Calculated properties

crystal  symmetry  case  method  remark  result
Zn atom inserted into amorphous Na2Si2O5  -  for q = 0, averaged over cells with only the lowest-energy site of each counted  DD-PBE0 on r²SCAN geometries  not checked against measurements; a learned potential made the glass  formation energy with μ_Zn set to the energy of an isolated Zn atom 0.30 eV
single rhodium adatom at the B-type step edge, with its triangular microfacet, on iridium (111)  -  -  RPBE  the same calculation in r2SCAN+rVV10 missed its lab check on barriers  upper-terrace diffusion barrier (hopping) 0.231 eV; energy barrier for hops parallel to the step, at its lower edge 0.624 eV; step-down diffusion barrier via the hopping mechanism, relative to the upper-edge site 0.410 eV; excess energy of the hop-down transition state over the terrace-hop transition state 0.015 eV; push-out barrier for step descent, from the upper edge 0.869 eV; Ehrlich-Schwoebel (ES) barrier, exchange mechanism, as descent saddle minus terrace saddle 0.473 eV
polar o-phase (Pca21) Hf0.5Zr0.5O2 (011) film with 8 layers of metal ions and vacuum on both sides  -  polar axis [001], Hf planes alternating with Zr planes, O → 2 F substitution at a coverage of 3 per 37 Å² on each surface  r²SCAN on r²SCAN+rVV10 geometries  not checked against measurements; includes the effect of the field from its faces' net charge; the bare film is only metastable  formation energy of the F-substituted slab from the clean slab and HF with loss of H2O, per O replaced by 2 F (negative if favourable) -2.095 eV
one Sr atom on free-standing monolayer 1T-PtSe2 with two Se vacancies, one in each face and as close as they can be  -  where it lands  r²SCAN+rVV10  this method missed its lab check  perpendicular distance from the mid-plane of the sheet 2.12 Å
gaseous MgO  -  name: magnesium monoxide  G0W0@ωB97X-D3(BJ)//ωB97X-D3(BJ)  spin-contaminated  EB of occupied level 1 (numbered from the HOMO, degenerate levels grouped) 7.9 eV
otherwise clean Ge(001)-2×1, with one Ga atom as the first atom's partner in its dimer  -  reaction H* + H* → H2(g) (recombinative desorption) at neighbouring atoms of two dimers in one row (Ge-H and Ge-H), 2.56 nm² cell  r²SCAN+rVV10  not checked against measurements  reaction energy ΔEr to the isolated products 1.21 eV; energy change of reaction up to the adsorbed products 1.34 eV
restructured bare (001) surface of monoclinic ZrO2 following uptake of 11.2 HBr per nm²  -  removal of one surface atom as H2O(g), 1.07 nm² surface cell  r²SCAN+rVV10  not checked against measurements; a rebuilt layer, which a real surface needn't reach; an upper bound  removal energy at the easiest site found, with any ligands taken from the surface 1.55 eV
α-quartz SiO2  P3221  Hf–Hf defect pair (Hf_Si–Hf_Si), charge +1, spin 1/2, about C1 symmetry, nucleus: Si with 4 O at 1.60 to 1.61 Å, 3.29 Å from the atom with the most spin  PBEsol on HSE06 geometries  the isotropic part lacks core polarization  ²⁹Si Fermi contact term 2.40 MHz; anisotropic ²⁹Si hyperfine constant b (A∥ = a + 2b) -0.36 MHz
A-type La2O3  -  Hf–Y defect pair (Hf_La–Y_La), charge 0, spin 1/2, about C1 symmetry, nucleus: O with 1 Y at 2.23 Å and 3 La at 2.34 to 2.59 Å, part of the defect, 4.9 Å from the atom with the most spin  HSE  -  a_iso(¹⁷O) -2.12 MHz; ¹⁷O anisotropic hfi parameter (A∥ − a)/2 -0.16 MHz; local spin population from Voronoi analysis 0.003 electrons
gas-phase dissociation Sn(NMe2)3⁺ → Sn(NMe2)2 + NMe2⁺ (rearranged)  -  -  ωB97M-V//ωB97X-D3(BJ)  not checked against measurements  E_diss at 0 K 0.26 eV
reactant complex of the gas-phase ligand exchange Sc(Me-amd)Cp2 + BH3 → ScHCp2 + BH2N(C(CH3)(NCH3))(CH3)  -  singlet; Me-amd: N,N'-dimethylacetamidinate  ωB97M-V//ωB97X-D3(BJ)  not checked against measurements  H_rel (298 K, separated reactants as zero) -104.4 kJ/mol
beta-Ga2O3  -  C–vacancy defect pair (C_O–V_O), O sites with 4 Ga ligands, mean bond length 2.01 Å, and 3 Ga ligands, mean bond length 1.87 Å, net spin moment 1 μB when the charge is +3 and 0 μB when it is +2  r²SCAN + one-dimensional multiphonon theory with HSE06 coupling  one charge is never the lowest (negative U); the pair isn't bound at some charges; other routes probably dominate; depends on where the coupling is taken; such values missed their lab check badly, and real capture can be far faster  direct non-radiative multiphonon capture cross-section for electrons at room temperature, defect initially in charge state +3 5e-19 cm²
gaseous AlCpMe2  -  name: (cyclopentadienyl)dimethylaluminium  binary-encounter-Bethe (BEB) theory on Hartree-Fock orbitals with an ωB97M-V threshold  this method missed its lab check  peak electron-impact total ionization cross section (TICS) 19.7 Å²
2H-MoSe2 (P63/mmc) with O on 2.08% of the Se sites (6.7×10²⁰ cm⁻³)  -  bulk layered crystal, periodic array of neutral dopants, at the undoped r2SCAN+rVV10 lattice, no spin-orbit coupling  HSE06 on r²SCAN+rVV10 geometries  not checked against measurements  separation above the conduction band edge of the valley at 0.25 of the way from K to H, undoped host 0.171 eV; change upon doping in the energy offset from the CBM of the conduction valley at fractional position 0.25 on the path from K to H -0.079 eV; E_VBM − Ev(K) in the undoped host 0.272 eV; change upon doping in how far the K valence valley lies below the VBM 0.061 eV
cubic HfC  Fm-3m  vacancy-mediated migration of Nb, substituting for Hf, as a complex with a vacant Hf site  r²SCAN  not checked against measurements; activation energies built on it missed their lab check  migration barrier in all three dimensions 6.22 eV; E_saddle,max (solute hops) − E_min (solute–vacancy pair) 6.22 eV
gas-phase reaction Mn(SiH3)(CO)5 → Mn(CO)5 + SiH3  -  -  a collision-limit estimate on CCSD(T)//PBE0-D3(BJ)  not checked against measurements; a large T1 diagnostic  log10 of an upper bound on the high-pressure rate constant in s⁻¹ at 200 °C -11.2; log10 of an upper bound on the high-pressure rate constant in s⁻¹ at 300 °C -6.0; log10 of an upper bound on the high-pressure rate constant in s⁻¹ at 400 °C -2.4
INT3 of Si-O bond hydrolysis in the SiF3-OSi(OH)3 cluster model of SiO2 in water  -  2 further explicit waters, in pure water, associative path; at this point: adduct  B3LYP-D4/C-PCM  -  Si–O_LG distance (LG: leaving group) 1.872 Å
amorphous Ga-Zn oxide (Ga:Zn = 1:2)  -  O atom (bonded to 2 Ga and 1 Zn; 3.36 Å from the defect) at an O vacancy (charge 0; the missing O was bonded to 1 Ga and 3 Zn; nearest metals Ga at 1.4 Å, Zn at 2.0 Å, Zn at 2.4 Å, Zn at 2.5 Å and Ga at 3.4 Å)  r²SCAN  not checked against measurements; a learned potential made the glass; includes a lasting rearrangement of the glass; with the core hole its sign may differ  O 1s binding energy shift without final-state effects, relative to the O average in the defect-free film -0.67 eV; defect-induced initial-state shift in the O 1s binding energy of the same atom -0.59 eV
Si0.5Ge0.5(100)-(2×1):Cl with one Cl per dimer atom  -  N atom (bonded to 2 C and Hf, and to Si of the surface) of intact adsorbed Hf(NMe2)4, surface coverage 0.82 nm⁻²  r²SCAN ΔSCF on r²SCAN+rVV10 geometries  not checked against measurements; one random arrangement of the alloy; at best metastable, as a reacted form is lower  N 1s XPS chemical shift vs. N bonded to 2 C and one Hf in gaseous tetrakis(dimethylamido)hafnium 1.70 eV; initial-state (IS) shift of the N 1s core-electron binding energy from that of N attached to 2 C and Hf in gaseous Hf[N(CH₃)₂]₄ 3.35 eV; N 1s binding-energy shift due to final-state effects, relative to nitrogen bonded to 2 C and Hf in gaseous tetrakis(dimethylamido)hafnium -1.65 eV
cubic AlN  F-43m  mode I cleavage on (100), split across an interplanar gap of 1.09 Å, exposing nitrogen on one face and aluminum on the opposite face  r²SCAN  not checked against measurements  ideal cleavage strength (rigid separation) 91.8 GPa; separation δ at maximum traction 0.66 Å
SiO2 (amorphous, Si:OH = 6:1, model formula Si36O75H6)  -  reaction Si-O + CH3OH → Si-OCH3 + H-O of one molecule with one Si-O bond, TS for attack on Si with 4 O ligands, at one bond of length 1.63 Å selected for a low transition state, leaving O attached to 2 Si at 136° relative to the bond  r²SCAN+rVV10  the glass is a bond-switching model  Bader effective charge of the Si being attacked 3.27 e; partial charge (Bader) on the leaving O -1.54 e; partial charge (Bader) on the molecule's O -1.34 e; net Bader charge on the transferring H 0.66 e
Ti monomer on bare NiAl(110)  -  -  r²SCAN+rVV10  -  nearest-neighbor Ni distance at the saddle point of the minimum-barrier hop 2.18 Å; adatom z coordinate at the saddle point of the easiest hop, with the clean surface's topmost atom at z = 0 1.83 Å; Bader charge at the saddle point of the lowest-barrier hop 0.91 e; abs(ms) of the adatom from Hirshfeld partitioning, saddle point of the lowest-barrier hop 1.83 μB
amorphous In-Ga-O with In:Ga = 1:5  -  O atom (bonded to 3 Ga; 2.49 Å from the defect) at interstitial H (charge -1; as a hydroxyl; nearest metals Ga at 2.6 Å, Ga at 2.6 Å, Ga at 2.7 Å, Ga at 2.8 Å and Ga at 3.0 Å)  r²SCAN  not checked against measurements; a learned potential made the glass; metals trap two of the electrons, and in HSE06 such forms are almost never as stable as charge +1; includes a lasting rearrangement of the glass; without the cell's charged background, about 0.2 eV higher per unit of positive charge; with the core hole its sign may differ  O 1s binding energy shift without final-state effects, relative to the O average in the defect-free film 0.10 eV; defect-induced initial-state shift in the O 1s binding energy of the same atom -0.03 eV
reaction SiHC(CH3)(NCH3)2* → Me-amd* + SiH* on Ni/Si-terminated NiSi(010) (axes b < a < c)  -  Me-amd: N,N'-dimethylacetamidinate  optB88-vdW//rev-vdW-DF2  the same calculation in rev-vdW-DF2 missed its lab check  Ea from the adsorbed reactant 0.33 eV
Co(CO)3···CH3OH precursor complex on the gas-phase oxidative-addition pathway to CoH(CH3O)(CO)3  -  spin multiplicity 2  ωB97X-D3(BJ)  -  length of the O–H bond that is cleaved in the reaction 0.96 Å; Mayer bond order (MBO) of the O–H bond cleaved during the reaction 0.96; Co-O internuclear distance for the bond formed in going from reactants to products 2.10 Å; bond order (Mayer) of the Co–O bond formed on going from reactants to products 0.23; Co-H internuclear distance for the bond formed in going from reactants to products 2.61 Å; bond order (Mayer) of the Co–H bond formed on going from reactants to products 0.00
reaction MoO2(acac)2* → MoO2(acac)* + acac* on Mo(321) precovered with 9.0 NH per nm²  -  1.67 nm² cell, acac: acetylacetonate  r²SCAN+rVV10//rev-vdW-DF2  the same calculation in rev-vdW-DF2 missed its lab check on clean surfaces' barriers; the barrier may be far too high, as the path may not begin at the reactant's lowest pose; the surface itself rearranges; the layer rearranges into a higher form than its reference, and a lower one may exist; the search may have missed a lower arrangement of the layer; any barrier to entering the layer is left out; only an estimate, as no saddle converged  ETS − E(gas-phase reactant) -3.00 eV
OsAl  Pm-3m  Mo on Al's site  optB86b-vdW on r²SCAN geometries  not checked against measurements  dissolution energy of Mo with elemental bulk Mo and Al as reference states 0.50 eV
β-Si3N4(0001) surface with 6.0 NH2/nm² and 6.0 NH/nm²  -  reaction N-H* + AlHMe2 → N-AlMe2* + H2 (first ligand exchange), 1.50 nm² supercell  RPBE//r²SCAN+rVV10  r2SCAN+rVV10 missed its lab check on barriers  transition-state energy above the adsorbed reactants 1.39 eV; ETS relative to the separated reactants 0.60 eV; reverse energy barrier from the product state before desorption 1.12 eV
TiN(111) slab capped by a complete layer of NH in place of the next N plane  -  Al atom (bonded to 3 C, and to N of the surface) of intact adsorbed AlMe3, surface coverage 1.08 nm⁻²  r²SCAN on r²SCAN+rVV10 geometries  an idealized termination  Bader effective charge of aluminum in the ground state 2.31 e
SiH3N(CH3)2 adsorbed on the Ru/Si-terminated (110) facet of RuSi with CsCl-type structure at an Cl precoverage of 7.2 per nm²  -  surface cell area 0.97 nm²  rev-vdW-DF2  this method missed its lab check on clean surfaces; the surface itself rearranges; the layer rearranges into a higher form than its reference, and a lower one may exist; it may split as it lands  adsorption energy difference from the bare surface (positive if weaker) 0.82 eV
hydroxyl-terminated monoclinic HfO2(-111) with 2.3 terminal and 2.3 bridged OH per nm²  -  band of the Hf-O stretch of O bonded to Hf and Si (mixed with the antisymmetric Hf-O stretch of O bonded to three Hf and Si; one mode per cell) at the reacting site after the step O-H* + SiCl4 → O-SiCl3* + HCl, cell area 1.3 nm²  r²SCAN+rVV10  such values missed their lab check in r2SCAN+rVV10; the product may have lower forms  harmonic wavenumber 623 cm⁻¹; harmonic wavenumber with deuterium substituted for hydrogen 626 cm⁻¹
cubic W  Pm-3n  K impurity  PBEsol on r²SCAN geometries  the same calculation in r2SCAN missed its lab check on differences between solutes  activation energy for vacancy-mediated diffusion at equilibrium, referenced to the most stable site 5.38 eV